Calculated properties

Li$_2$HfCl$_6$ (lithium hexachlorohafnate) (space group R$\bar{3}$, No. 148), freestanding sheet, 1L
functional: HSE06+D3
computed smallest direct gap: 5.755 eV

Sn2Te5 (space group C2/m)
functional: SevenNet-l3i5 (machine-learned potential)
bulk modulus: 19 GPa

Fe$_3$Al (triiron aluminide) (space group I4/mmm, No. 139), (100) surface, 6.0 Å thick film
functional: r2SCAN
remark: doubtful
spin polarisation near the Fermi level: -29.53 %

VTi$_5$N$_3$ (space group Cmmm, No. 65)
functional: HSE06
remark: doubtful: a missing or small moment may come from starting with too little spin, or none
density of states within about 0.4 eV of the Fermi level: 0.392 states/eV per atom